Calculated properties

[r2SCAN+rVV10] Mo(CO)6 adsorption complex on clean W(110), coverage 0.88 per nm², intact (remark: at best metastable, as a reacted form is lower in r2SCAN+rVV10): shortest bond from adsorbate C to surface W = 2.13 Å, shortest bond from adsorbate O to surface W = 2.11 Å, largest change in C–O bond distance upon adsorption = 0.237 Å, largest change in Mo–C bond distance upon adsorption = 0.090 Å